Computed values

Crystal, Space group, System, Theory, Remark, Result
tetragonal BaTiO3, P4mm, Ru on Ba's site, r²SCAN, the perfect host is probably unstable at 0 K; this charge state isn't settled, "distance from the Ru atom to its nearest neighbour, O (charge +6) 1.62 Å; displacement of the Ru atom from the lattice site (charge +6) 1.07 Å"
Aurivillius-phase SBT, Cmc21, ruthenium-for-bismuth substitution, HSE, -, "distance from the Ru atom to its nearest neighbour, O (charge +2) 1.78 Å; displacement of the Ru atom from the lattice site (charge +2) 0.51 Å; distance from the Ru atom to its nearest neighbour, O (charge +1) 1.86 Å; displacement of the Ru atom from the lattice site (charge +1) 0.44 Å; distance from the Ru atom to its nearest neighbour, O (charge 0) 1.96 Å; displacement of the Ru atom from the lattice site (charge 0) 0.41 Å"